Calculated properties

Hg$_2$Sb$_2$Te$_5$ (space group P$\bar{3}$m1, no. 164), neutral point defect F$_\text{i}$, 36-site supercell, all Δμ = 0 relative to the elemental phases by PBE+D3(BJ) → E$_{form}$ -1.63 eV